formula; system; functional; remark; result
Si0.5Ge0.5(100) (2×1) reconstruction with one F on each atom of the dimers; etch step (*Ge)(*GeF)(*Si)SiF + HF(g) → (*Ge)(*Si)SiF2 + *GeHF (HF breaking the Si-Ge dimer bond), reactant-state bonds at one Si centre: r(Si–F) = 1.59 Å, r(Si–Si) = 2.36 Å, r(Si–Ge) = 2.39/2.47 Å, cell area = 1.22 nm²; transition-state theory on r2SCAN+rVV10; "this method missed its lab check on barriers; one random arrangement of the alloy"; "log10 of the rate of crossing the barrier in s⁻¹ (from the gas at 1 Torr, per free site, 25 °C) -10.8; log10 of the rate of crossing the barrier in s⁻¹ (from the gas at 1 Torr, per free site, 250 °C) -4.9; log10 of the rate of crossing the barrier in s⁻¹ (from the gas at 1 Torr, per free site, 600 °C) -1.6; log10 of the rate constant of crossing the barrier in s⁻¹ (from the adsorbed state, 25 °C) -8.6; log10 of the rate constant of crossing the barrier in s⁻¹ (from the adsorbed state, 250 °C) 0.6; log10 of the rate constant of crossing the barrier in s⁻¹ (from the adsorbed state, 600 °C) 5.5"
chlorine-passivated silicon (110) surface; "reaction H2(g) + Cl* → H* + HCl(g) (exchange with a surface group; the two bonds swap partners) at a surface Si atom, surface cell area 1.25 nm²"; transition-state theory on rev-vdW-DF2//r2SCAN+rVV10; "not checked against measurements; a higher saddle may lie on the way; includes the strain of a crowded layer"; "log10 of the rate of crossing the barrier in s⁻¹ (from the gas at 1 Torr, per free site, 400 °C) -9.4; log10 of the rate of crossing the barrier in s⁻¹ (from the gas at 1 Torr, per free site, 600 °C) -6.3; log10 of the rate of crossing the barrier in s⁻¹ (from the gas at 1 Torr, per free site, 800 °C) -4.4; log10 of the rate of crossing the barrier in s⁻¹ (from the gas at 1 Torr, per free site, 1000 °C) -3.0"
amorphous SiO2 presenting 1.4 free OH per nm²; ligand transfer O* + NbF5 → O-NbF4* + F*, which hands F to a top Si atom (originally bonded to 4 O), surface unit cell of 1.45 nm²; transition-state theory on RPBE//r2SCAN+rVV10; "not checked against measurements; a lower path may exist; one patch of a glass that a learned potential made; the site is in a strained three-membered ring; the surface is metastable, as it has a lower form"; "log10 of the rate of crossing the barrier in s⁻¹ (from the gas at 1 Torr, per free site, 150 °C) -18.5; log10 of the rate of crossing the barrier in s⁻¹ (from the gas at 1 Torr, per free site, 250 °C) -15.3; log10 of the rate of crossing the barrier in s⁻¹ (from the gas at 1 Torr, per free site, 350 °C) -13.0"